DFT results

compound	symmetry	theory	result
Zr3TiRh2	#123	r2SCAN	electrons per atom (filled shells, Zr 4d) 3.0; band centre from the Fermi level (filled shells, Zr 4d) -2.34 eV; electrons per atom (filled shells, Ti 3d) 2.9; band centre from the Fermi level (filled shells, Ti 3d) -1.14 eV; electrons per atom (filled shells, Rh 4d) 8.3; band centre from the Fermi level (filled shells, Rh 4d) -3.20 eV
ScSeI	#59	r²SCAN+rVV10	electrons per atom (filled shells, Sc 3d) 1.6; electrons per atom (filled shells, Se 4p) 4.7; band centre from the valence band top (filled shells, Se 4p) -2.30 eV; electrons per atom (filled shells, I 5p) 5.3; band centre from the valence band top (filled shells, I 5p) -1.87 eV
Rb2HfSe3	#63	r²SCAN+rVV10	electrons per atom (filled shells, Rb 4p) 6.0; band centre from the valence band top (filled shells, Rb 4p) -10.80 eV; electrons per atom (filled shells, Hf 5d) 2.7; electrons per atom (filled shells, Se 4p) 4.9; band centre from the valence band top (filled shells, Se 4p) -1.76 eV
Am2O2Cl	#164	r2SCAN	electrons per atom (filled shells, Am 6d) 1.1; band centre from the Fermi level (filled shells, Am 6d) -5.04 eV; electrons per atom (filled shells, Am 5f) 6.5; band centre from the Fermi level (filled shells, Am 5f) -0.68 eV; electrons per atom (filled shells, O 2p) 4.7; band centre from the Fermi level (filled shells, O 2p) -4.67 eV
CuInF6	#12	r²SCAN+rVV10	electrons per atom (filled shells, F 2p) 5.6; band centre from the valence band top (filled shells, F 2p) -1.83 eV
MgIn5Sn2	#55	r2SCAN	electrons per atom (filled shells, Sn 5p) 2.5; band centre from the Fermi level (filled shells, Sn 5p) -3.00 eV
La2IrPd3Ge4	#115	r2SCAN	electrons per atom (filled shells, La 5d) 2.1; band centre from the Fermi level (filled shells, La 5d) -2.67 eV; electrons per atom (filled shells, La 4f) 0.2; band centre from the Fermi level (filled shells, La 4f) -2.06 eV; electrons per atom (filled shells, Ir 5d) 8.0; band centre from the Fermi level (filled shells, Ir 5d) -2.93 eV
LaRh2Al2	#139	r2SCAN	electrons per atom (filled shells, La 5d) 2.0; band centre from the Fermi level (filled shells, La 5d) -2.60 eV; electrons per atom (filled shells, La 4f) 0.2; band centre from the Fermi level (filled shells, La 4f) -1.82 eV; electrons per atom (filled shells, Rh 4d) 8.5; band centre from the Fermi level (filled shells, Rh 4d) -2.58 eV
Rb3MoH7	#42	r2SCAN	electrons per atom (filled shells, Rb 4p) 6.0; band centre from the valence band top (filled shells, Rb 4p) -10.99 eV; electrons per atom (filled shells, Mo 4d) 5.1; band centre from the valence band top (filled shells, Mo 4d) -1.51 eV; electrons per atom (filled shells, H 1s) 1.3; band centre from the valence band top (filled shells, H 1s) -2.20 eV
Bi6O8F	#148	r2SCAN	electrons per atom (filled shells, Bi 6s) 1.8; band centre from the Fermi level (filled shells, Bi 6s) -11.37 eV; electrons per atom (filled shells, Bi 6p) 1.5; band centre from the Fermi level (filled shells, Bi 6p) -6.07 eV; electrons per atom (filled shells, O 2p) 4.7; band centre from the Fermi level (filled shells, O 2p) -5.29 eV
Ti3Co2	P4/mmm	r2SCAN	electrons per atom (filled shells, Ti 3d) 3.0; band centre from the Fermi level (filled shells, Ti 3d) -1.88 eV; electrons per atom (filled shells, Co 3d) 7.8; band centre from the Fermi level (filled shells, Co 3d) -2.62 eV
MnCu4Zn15	#123	r2SCAN	electrons per atom (filled shells, Mn 3d) 5.9; band centre from the Fermi level (filled shells, Mn 3d) -2.71 eV; electrons per atom (filled shells, Cu 3d) 9.8; band centre from the Fermi level (filled shells, Cu 3d) -3.65 eV; electrons per atom (filled shells, Zn 3d) 10; band centre from the Fermi level (filled shells, Zn 3d) -7.97 eV
antiperovskite K3OBr	-	r²SCAN+rVV10	electrons per atom (filled shells, K 3p) 6.0; band centre from the valence band top (filled shells, K 3p) -14.03 eV; electrons per atom (filled shells, O 2p) 5.4; band centre from the valence band top (filled shells, O 2p) -0.52 eV; electrons per atom (filled shells, Br 4p) 5.7; band centre from the valence band top (filled shells, Br 4p) -4.15 eV
La2Y3Sn2	C2/m	r2SCAN	electrons per atom (filled shells, La 5d) 2.1; band centre from the Fermi level (filled shells, La 5d) -1.24 eV; electrons per atom (filled shells, La 4f) 0.1; band centre from the Fermi level (filled shells, La 4f) -0.97 eV; electrons per atom (filled shells, Y 4d) 1.9; band centre from the Fermi level (filled shells, Y 4d) -1.32 eV
Sc3Sb2O2	C2/m	r2SCAN	electrons per atom (filled shells, O 2p) 4.9; band centre from the Fermi level (filled shells, O 2p) -5.64 eV
Pd12Sn3Bi	P4/mmm	r2SCAN	electrons per atom (filled shells, Pd 4d) 9.4; band centre from the Fermi level (filled shells, Pd 4d) -3.04 eV; electrons per atom (filled shells, Sn 5s) 1.4; band centre from the Fermi level (filled shells, Sn 5s) -7.88 eV; electrons per atom (filled shells, Sn 5p) 2.4; band centre from the Fermi level (filled shells, Sn 5p) -4.55 eV
Sr4Ta3VO12	#229	r²SCAN+U	electrons per atom (filled shells, Ta 5d) 2.6; band centre from the Fermi level (filled shells, Ta 5d) -7.09 eV; electrons per atom (filled shells, V 3d) 3.4; band centre from the Fermi level (filled shells, V 3d) -2.42 eV; electrons per atom (filled shells, O 2p) 5.1; band centre from the Fermi level (filled shells, O 2p) -6.30 eV
Mn2Ni2IrPtAl2	#115	r2SCAN	electrons per atom (filled shells, Pt 5d) 9.1; band centre from the Fermi level (filled shells, Pt 5d) -4.48 eV; electrons per atom (filled shells, Al 3p) 2.6; band centre from the Fermi level (filled shells, Al 3p) -4.34 eV
Rb4Y3UTe8	R-3m	r²SCAN+rVV10	electrons per atom (filled shells, Rb 4p) 6.0; band centre from the valence band top (filled shells, Rb 4p) -12.33 eV; electrons per atom (filled shells, Y 4d) 1.8; electrons per atom (filled shells, U 6d) 2.0; electrons per atom (filled shells, U 5f) 3.2; band centre from the valence band top (filled shells, U 5f) -0.15 eV
Sr2GaSbSe5	Cmc21	r²SCAN+rVV10	electrons per atom (filled shells, Se 4p) 4.8; band centre from the valence band top (filled shells, Se 4p) -2.46 eV
Ti2Au3Zn	#164	r2SCAN	electrons per atom (filled shells, Ti 3d) 3.0; band centre from the Fermi level (filled shells, Ti 3d) -1.92 eV; electrons per atom (filled shells, Au 5d) 9.6; band centre from the Fermi level (filled shells, Au 5d) -5.26 eV; electrons per atom (filled shells, Zn 3d) 10; band centre from the Fermi level (filled shells, Zn 3d) -7.68 eV
BaCuCm2O5	#127	r²SCAN+U	electrons per atom (filled shells, Cm 5f) 7.1; band centre from the valence band top (filled shells, Cm 5f) -1.20 eV; electrons per atom (filled shells, O 2p) 5.0; band centre from the valence band top (filled shells, O 2p) -2.71 eV
C14H14CoN2O8	P-1	r²SCAN+rVV10	electrons per atom (filled shells, N 2p) 2.2; band centre from the valence band top (filled shells, N 2p) -7.77 eV; electrons per atom (filled shells, H 1s) 0.6; band centre from the valence band top (filled shells, H 1s) -7.52 eV; electrons per atom (filled shells, Co 3d) 7.2; band centre from the valence band top (filled shells, Co 3d) -1.81 eV
PbGaBrCl2	#11	r²SCAN+rVV10	electrons per atom (filled shells, Br 4p) 5.4; band centre from the valence band top (filled shells, Br 4p) -1.73 eV; electrons per atom (filled shells, Cl 3p) 5.4; band centre from the valence band top (filled shells, Cl 3p) -2.44 eV